Calculated properties

Calculations on LuAuSSe in R-3m with HSE06 yield a calculated direct band gap of 1.893 eV. Calculations on Cd3MgTe4 in #25 with DD-r2SCANH yield a calculated direct band gap of 2.302 eV. Calculations on barium hexafluorostannate in #166 (-1% uniaxial strain along [11-20]) with PBEsol+D3 yield a calculated direct band gap of 4.533 eV. With LDA, we obtain for Cd4HgSe5 in #160 (at 8 GPa) (remark: doubtful: the gap is so narrow that the bands may be crossed or inverted) a calculated direct band gap of 0.131 eV. With AM05, we obtain for Th3P4-type zirconium(IV) nitride (+0.5% biaxial strain in the (110) plane) a calculated direct band gap of 0.714 eV. Experiment gives unstrained Zr3N4 (cubic (c-Zr3N4), I-43d) a band gap of 1.6 eV. Calculations on S4SnTi in #156 (-1% biaxial strain in the (0001) plane) with HISS yield a calculated direct band gap of 1.797 eV. Calculations on Ga5P3As2 in I-4m2 with LDA yield a calculated direct band gap of 1.136 eV. Experimentally, GaP0.6As0.4 (alloy, F-43m) has a smallest direct gap of 2.16 eV (polycrystal, 1e+17 carriers per cm³, 300 K, electroreflectance). Calculations on BrCl2OV in #12 with DD-RSH-CAM yield a calculated direct band gap of 2.264 eV.